Calculated properties

When BaBr2ClCs [No. 123] is calculated with PBEsol, the calculated band gap is 4.06 eV.
When ordered CdS0.5Se0.5 [No. 115] (P-4m2 atomic arrangement with 67% mixed pairs) is calculated with HSE06, the calculated band gap is 1.75 eV.